First-principles data

Calculations on SnNiMnLi [F-43m] with r2SCAN meta-GGA yield a net moment of 1.01 μB per atom.
Calculations on SiB2O5 [P212121] with r2SCAN meta-GGA yield a net moment of 0.00 μB per atom.